DFT results

Formula, Case, Functional, Remark, C 1s BE shift with respect to C attached to 3 H and one N in gas-phase tetrakis(ethylmethylamino)hafnium [eV]
low-cristobalite SiO₂ (101) facet terminated by single silanols at 4.9/nm², "C atom (in C7H19HfN2O; bonded to 3 H and N; 3.9 Å above the adsorbate-free surface's top heavy atom) of the adsorbed product of the step O-Hf(NEtMe)3* + MeOH → O-Hf(NEtMe)2(OMe)* + HNEtMe (earlier: Hf(NEtMe)4 binds at O-H and loses NEtMe as HNEtMe), adsorption density 0.61 nm⁻²", PBEsol ΔSCF on r2SCAN+rVV10 geometries, not checked against measurements; the product may have lower forms, -0.16